Calculations on Ra2H3Br in No. 164 with r2SCAN yield a ρ of 6.13 g cm⁻³, a formation energy ΔE_cp relative to the most competing phases of 1 meV/atom and a crystal binding energy relative to isolated atoms of 2.95 eV/atom.

With PBEsol, we obtain for ScHfN2 in No. 141 a ρ of 9.31 g cm⁻³ and a DOS at the Fermi level of 0.22 per eV per atom.

Calculations on NaBaCd4As4 in P2/m (wavelength: 1550, thickness: 10) with r²SCAN, from the optical spectrum yield a Drude plasma frequency of 2.02 eV.

Calculations on Y2ZrO5 in No. 2 with LDA yield an ε_s of 17.4.